## VMoZn6 in P4/mmm
PET-MAD-S 1.6 (machine-learned potential) results
remark: without LO-TO splitting
maximum zone-center phonon frequency (no LO-TO splitting): 269 cm^-1

## TiSiC2 in R3m
PET-MAD-S 1.6 (machine-learned potential) results
elastic constant C44: 67.01 GPa
ν_VRH: 0.268